Computed values

amorphous In-Ga-Zn-O (In:Ga:Zn = 4:2:3), O atom (bonded to 3 In and 1 Ga; 2.61 Å from the defect) at an O vacancy holding two H (charge +2; as one H on metal and a hydroxyl; the missing O was bonded to 4 In; nearest metals In at 2.1 Å, In at 2.3 Å, In at 2.6 Å, In at 2.6 Å and In at 3.3 Å) by r²SCAN (remark: such values missed their lab check; a learned potential made the glass) => quadrupole coupling C_Q of ¹⁷O -1.70 MHz, field-gradient asymmetry η 0.24
amorphous In-Zn oxide (In:Zn = 1:1), O atom (bonded to 3 In and 1 Zn; 3.27 Å from the defect) at interstitial H (charge -1; as a hydroxyl; nearest metals In at 2.6 Å, Zn at 2.6 Å, In at 2.6 Å, Zn at 2.7 Å and In at 2.9 Å) by HSE06 on r2SCAN geometries (remark: such values missed their lab check; a learned potential made the glass; it may ionize in a larger cell; metals trap two of the electrons, and in HSE06 such forms are almost never as stable as charge +1) => quadrupole coupling C_Q of ¹⁷O -1.88 MHz